Simulation summary

| crystal | space group | case | theory | result |
|---|---|---|---|---|
| barium monogermanide (BaGe) | Cmcm | under uniaxial strain of -1% in the [100] direction | PBE | longest distance from Ge to its first shell of neighbours 2.685 Å; mean transverse strain 0.315 % |
| Si3CGe2 | Cm | (010) plane strained biaxially by +2% | PBEsol | longest distance from Ge to its first shell of neighbours 2.529 Å; strain normal to the (010) plane -1.716 % |
| Pd2GeSi | Pmn21 | - | r2SCAN | longest distance from Ge to its first shell of neighbours 2.867 Å |
| Sn2GeSe6 | C2/m | (001) plane strained biaxially by +2.4% | PBE+D3(BJ) | longest distance from Ge to its first shell of neighbours 2.652 Å; strain normal to the (001) plane -1.817 % |
| Y2Re4SiGeC2 | Amm2 | (001) plane strained biaxially by +0.8% | PBEsol | longest distance from Ge to its first shell of neighbours 2.531 Å; strain normal to the (001) plane -0.683 % |
| Ni2Ge | Pnma | -2% biaxial strain in the (100) plane | PBE | longest distance from Ge to its first shell of neighbours 2.969 Å; strain normal to the (100) plane 3.103 % |
| W3GeSi5 | Fmm2 | under 5 GPa pressure | PBEsol | longest distance from Ge to its first shell of neighbours 2.636 Å; change in volume -2.104 % |
| Ge4Si | Imma | -0.75% biaxial strain in the (010) plane | PBEsol | longest distance from Ge to its first shell of neighbours 2.448 Å; strain normal to the (010) plane 0.377 % |
| GeSi3C3Sn | Cm | (100) plane strained biaxially by +1% | r2SCAN | longest distance from Ge to its first shell of neighbours 2.501 Å; strain normal to the (100) plane -0.273 % |
| CoNiGeSi | P21 | +3% uniaxial strain along [010] | PBEsol | longest distance from Ge to its first shell of neighbours 2.843 Å; mean transverse strain -0.979 % |
| Pt2GeSi | Pmc21 | (001) plane strained biaxially by -2% | PBEsol | longest distance from Ge to its first shell of neighbours 2.946 Å; strain normal to the (001) plane 2.326 % |
| Ge7Si9 | Pm | -1.2% biaxial strain in the (010) plane | PBEsol | longest distance from Ge to its first shell of neighbours 2.439 Å; strain normal to the (010) plane 0.627 % |
| GeSi2 | Cm | under uniaxial strain of +2% in the [010] direction | PBEsol | longest distance from Ge to its first shell of neighbours 2.430 Å; mean transverse strain -0.426 % |
| GeSi2N4 | Pm | (100) plane strained biaxially by -0.75% | PBE | longest distance from Ge to its first shell of neighbours 1.862 Å; strain normal to the (100) plane 0.557 % |
| GeSi2O6 | C222 | under 9 GPa pressure | PBEsol | longest distance from Ge to its first shell of neighbours 1.713 Å; change in volume -7.250 % |
| GeSi3 | C2/m | under uniaxial strain of +1.5% in the [100] direction | PBE | longest distance from Ge to its first shell of neighbours 2.453 Å; mean transverse strain -0.251 % |